molybdenum diphosphide (#12) | r²SCAN | mean distance d<sub>avg</sub> of the 8 nearest atoms from the Mo site 2.525 Å